[r2SCAN on HSE06 geometries] β-trisilicon tetranitride, V_Si–C_Si complex, charge 0, spin 1, about C1 symmetry, nucleus: N with 2 Si at 1.63 to 1.64 Å, 2.97 Å from the atom with the most spin (remark: the ground state is unsure): quadrupole coupling eQVzz/h of ¹⁴N = -1.02 MHz, net spin on the atom (in its Voronoi cell) = 0.117 electrons
[hybrid DFT (HSE06)] wurtzite aluminium nitride, Mg_Al, charge 0, spin 1/2, about C3v symmetry, nucleus: N with 3 Al at 1.84 to 1.88 Å and 1 Mg at 1.99 Å, 3.33 Å from the atom with the most spin, mean of 3 alike (remark: the sign means little, as η is near 1): quadrupole coupling eQVzz/h of ¹⁴N = -0.53 MHz, field-gradient asymmetry η = 0.97